{"compound": "reaction Ru(tmm)(CO)3* → Ru(CO)3* + tmm* on Al/Ru-terminated RuAl(110)", "system": "tmm: trimethylenemethane", "method": "RPBE//rev-vdW-DF2", "remark": "DFT didn't follow the whole path", "transition-state level on the energy profile, with the gas-phase reactant as zero [eV]": -0.58}
{"compound": "orthorhombic Hf0.5Zr0.5O2(100) on amorphous SiO2", "system": "Hf atom (bonded to 6 O at 1.93 to 2.52 Å; 2.4 Å from the defect's centre; 1.4 Å into the orthorhombic Hf0.5Zr0.5O2 from the interface) at an O vacancy (charge +2; 0.4 Å into the orthorhombic Hf0.5Zr0.5O2 from the interface) in a stack", "method": "PBEsol ΔSCF on HSE06 geometries", "remark": "atoms' shifts narrowly missed their lab check; one small model of the interface; the alloy is an ordered stand-in; the frozen core made Hf's shifts 21% too large in test molecules", "Hf 4f ΔBE, final-state part (ref. mean line inside defect-free o-Hf₀.₅Zr₀.₅O₂) [eV]": 0.15}
{"compound": "MgO", "space_group": "Fm-3m", "system": "Au on Mg's site, net spin 1 μB at charge 0 and 0 μB at charge -1", "method": "DFT-r2SCAN", "remark": "such values missed their lab check", "ΔE_rel at q = 0, initial geometry q = -1 [eV]": 1.23, "Huang–Rhys factor on the q = 0 potential energy surface, starting from the q = -1 structure": 20, "energy of the effective phonon mode at charge 0, 1D configuration coordinate for the 0/-1 transition [meV]": 54, "ΔE_rel at q = -1, initial geometry q = 0 [eV]": 1.34, "Huang–Rhys factor on the q = -1 potential energy surface, starting from the q = 0 structure": 22, "energy of the effective phonon mode at charge -1, 1D configuration coordinate for the 0/-1 transition [meV]": 54}
{"compound": "ZrSi₂", "space_group": "No. 63", "system": "unsupported 3.96-nm-thick nanosheet with (010) faces, made, atomic layers: 26, termination: Si on Zr (both surfaces), as-cut outer layer spacing: 2.14 Å", "method": "DFT-r2SCAN", "remark": "this method missed its lab check on elements' work functions", "electron work function [eV]": 5.36}
{"compound": "Si₂ON₂", "space_group": "No. 36", "system": "vanadium incorporated on the silicon sublattice", "method": "DFT-HSE06", "remark": "this method missed its lab check on levels", "zero-phonon line (ZPL) for electron capture at q = 0 [eV]": 3.30, "relaxation energy E_rel (electron capture, initial charge 0) [eV]": 0.95, "mean phonon energy ħω for electron capture at q = 0 [meV]": 114, "HR factor S, lower limit (e⁻ capture, charge state 0)": 8.4, "classical energy barrier to non-radiative electron capture by the defect in charge state 0 [eV]": 1.45, "PL peak position for radiative electron capture by the 0 charge state [eV]": 2.35}
{"compound": "single C atom adsorbed on Rh(110)", "method": "transition-state theory on RPBE with PBEsol's prefactor", "remark": "the same calculation in r2SCAN+rVV10 missed its lab check on barriers", "jump rate per path in the next-easiest direction after the easiest at 25 °C [s⁻¹]": 0.036, "jump rate per path in the next-easiest direction after the easiest at 100 °C [s⁻¹]": 28, "jump rate per path in the next-easiest direction after the easiest at 250 °C [s⁻¹]": 57000, "jump rate per path in the next-easiest direction after the easiest at 400 °C [s⁻¹]": 3.9e+06}
{"compound": "(0001) surface of ruthenium with every fcc hollow occupied by one hydrogen atom", "system": "surface Ru atom (bonded to H and 12 Ru; 2.1 Å below the adsorbate-free surface's top heavy atom; one of 3 alike) beside intact adsorbed SiH3(NMe2), surface coverage 0.99 nm⁻²", "method": "r²SCAN on r²SCAN+rVV10 geometries", "ground-state partial charge on Ru from Bader analysis [e]": 0.04, "Bader charge of Ru with the core hole (hole charge included) [e]": -0.26}
{"compound": "decomposition of NiI₂* into NiI* and I* over Ni/Si-terminated NiSi(010) (lattice constants ordered b < a < c)", "method": "rev-vdW-DF2", "remark": "this method missed its lab check", "activation energy from the adsorbed reactant [eV]": 0.18}